Computed values

We ran r²SCAN+rVV10 on a single W adatom on clean TiN(100) (remark: this method missed its lab check on barriers; the program warned about an electronic state) and found that its E_d (hopping, easiest direction) is 0.589 eV.